Formula & Case & Method & Remark & Zn 1s XPS binding energy shift (initial-state approximation) referenced to the mean of all Zn sites in the defect-free film [eV] & Initial-state zinc 1s core-electron binding energy minus that of the same atom without the defect [eV] \\
\hline
a-InGaZnO₄ (cooling rate 270 K/ps) & Zn atom (bonded to 4 O; 3.36 Å from the defect) at an O vacancy holding one H (charge -1; as H on metal; the missing O was bonded to 2 In and 1 Ga; nearest metals Zn at 1.7 Å, In at 2.0 Å, In at 2.5 Å, Zn at 3.0 Å and Ga at 3.5 Å) & r²SCAN & not checked against measurements; a learned potential made the glass; it may ionize in a larger cell; metals trap two of the electrons, and in HSE06 such forms are almost never as stable as charge +1; without the cell's charged background, about 0.2 eV higher per unit of positive charge; with the core hole its sign may differ & -0.29 & -0.10 \\